Within r2SCAN, Li3Pd2H2 (I4/mmm) is found to have a theoretical density of 5.34 g/cm³, a formation energy ΔEcp relative to the most competing phases of 43 meV atom⁻¹, a cohesive energy (E_coh) of 2.92 eV/atom and a density of states at the Fermi level of 0.21 per eV per atom.